When BiAuCl6 in P-1, no. 2 is calculated with hybrid DFT (HSE06), the calculated energy gap is 2.74 eV.

We ran hybrid DFT (HSE06) on C17H11BCl2F2N2O2 in P-1, no. 2 and found that its calculated energy gap is 2.21 eV.

We ran r2SCAN+rVV10 on sulvanite-type Cu3VTe4 in P-43m and found that its calculated energy gap is 0.73 eV.

We ran hybrid DFT (HSE06) on Na4BiInO6 in C2, no. 5 and found that its calculated energy gap is 3.02 eV.

When LaPrNd2O4Se3 in Amm2, no. 38 is calculated with hybrid DFT (HSE06) (remark: 4f levels left out), the calculated energy gap is 2.16 eV.

We ran hybrid DFT (HSE06) on titanium(III) oxide in C2/m, no. 12 and found that its calculated energy gap is 1.90 eV. Measurements on Ti2O3 (R-3c) find a band gap of 0.1 eV.

We ran r2SCAN+rVV10 on GaSF in Pnnm, no. 58 and found that its calculated energy gap is 3.60 eV.

We ran DFT (r2SCAN) on Cs2LiAsO4 in Cmc21, no. 36 and found that its calculated energy gap is 4.78 eV.

We ran hybrid DFT (HSE06) on RbTlNiBr6 in P312, no. 149 and found that its calculated energy gap is 2.58 eV.

We ran hybrid DFT (HSE06) on Rb3Mg2HgCl9 in P-3m1, no. 164 and found that its calculated energy gap is 3.52 eV.

When NaIn2GaF6 in Fm-3m is calculated with DFT (r2SCAN), the calculated energy gap is 3.47 eV.

We ran hybrid DFT (HSE06) on Na4Al3Ge3O12I in P-43n, no. 218 and found that its calculated energy gap is 4.84 eV.